First-principles data

Crystal, Space group, System, Method, Result
GaAl₃SbAs₃, "P3m1, trigonal", -, HSE06, lattice parameter a 4.089 Å; cell length c 13.49 Å; volumetric mass density 4.226 g/cm^3; average nearest-neighbour interatomic distance 2.487 Å; minimum distance from As to its nearest neighbors 2.466 Å; maximum distance from As to its first-shell neighbors 2.493 Å
Nb₃Mo₅, "Imm2, orthorhombic", -, r2SCAN, lattice parameter a 3.200 Å; b-axis length 4.524 Å; cell length c 18.14 Å; volumetric mass density 9.588 g/cm^3; average nearest-neighbour interatomic distance 2.738 Å
VMoPt₄, "Pmmm, orthorhombic", -, r2SCAN, lattice parameter a 2.743 Å; b-axis length 3.895 Å; cell length c 8.318 Å; volumetric mass density 17.32 g/cm^3; average nearest-neighbour interatomic distance 2.714 Å
LaF₂I, "R3̄m, rhombohedral", -1.5% biaxial strain in the (0001) plane, r2SCAN+D3(BJ), lattice parameter a 4.145 Å; cell length c 34.80 Å; volumetric mass density 5.846 g/cm^3; average nearest-neighbour interatomic distance 2.640 Å; minimum distance from La to its nearest neighbors 2.400 Å; maximum distance from La to its first-shell neighbors 2.637 Å
La₄PdPt₃Si₄, "C2, monoclinic", +2% biaxial strain in the (001) plane, r2SCAN, lattice parameter a 6.167 Å; b-axis length 14.92 Å; cell length c 5.918 Å; volumetric mass density 8.294 g/cm^3; average nearest-neighbour interatomic distance 2.705 Å; minimum distance from La to its nearest neighbors 3.183 Å
Cs₂PbZn₂S₄, "C2/m, monoclinic", -, HSE06, lattice parameter a 16.02 Å; b-axis length 4.113 Å; cell length c 8.180 Å; volumetric mass density 4.795 g/cm^3; average nearest-neighbour interatomic distance 2.668 Å; conventional unit-cell parameter β 109.9 degrees
Hf₈MnCo₂Ni, "C222, orthorhombic", -, PBE, lattice parameter a 5.550 Å; b-axis length 8.863 Å; cell length c 8.843 Å
Ti₃Co₃RuAl, "C222₁, orthorhombic", -, PBEsol, lattice parameter a 5.888 Å; b-axis length 11.83 Å; cell length c 5.882 Å; volumetric mass density 7.271 g/cm^3; average nearest-neighbour interatomic distance 2.513 Å; minimum distance from Co to its nearest neighbors 2.483 Å